With r2SCAN+rVV10, we obtain for RbKSiTe$_2$Se (space group #12) an energy above hull of 22 meV/atom, a cohesive energy of 3.27 eV/atom, a density of 3.75 g/cm³ and a formation energy with spin-orbit coupling of -0.887 eV/atom.
With r2SCAN, we obtain for NaAc$_4$AuO$_8$ (space group #65) a volume of 17 Å³/atom.